Calculated properties

Crystal	System	Theory	Remark	Result
α-cristobalite SiO2(101) with a single-silanol surface concentration of 4.9 × 10¹⁴ cm⁻²	reaction O-AlBr2* + H2O → O-AlBr(OH)* + HBr (co-reactant's ligand exchange; following O-H* + AlBr3 → O-AlBr2* + HBr; the grafted Al is bonded to one O and one OH of the surface), A_cell = 1.63 nm²	HSE06-D3(BJ)//r2SCAN+rVV10 with a ωB97M-V cluster correction	r2SCAN+rVV10 missed its lab check on barriers; a higher saddle may lie on the way; a lower path may exist; the products lie above the transition state; the saddle covers only part of the step	E_act (adsorbed reactants → TS) 1.20 eV; relative energy of the TS (separated reactants = 0) 0.16 eV; largest energy rise from any state to any later state along the reaction coordinate, including product desorption 1.61 eV
clean germanium (111) surface with a 2×2 array of adatoms	reaction SiH2Br2(g) → SiH2Br* + Br* (dissociative adsorption; SiH2Br goes to the Ge rest atom and Br to the Ge adatom) at an adatom and the nearest rest atom (bare Ge and bare Ge), in-plane supercell area 1.66 nm²	RPBE//r2SCAN+rVV10	r2SCAN+rVV10 missed its lab check on barriers	barrier height referenced to the adsorbed state 0.25 eV; saddle-point energy relative to the separated reactants 0.50 eV; reverse reaction barrier 1.00 eV; overall kinetic barrier (largest cumulative energy climb between any state and a later one) 0.50 eV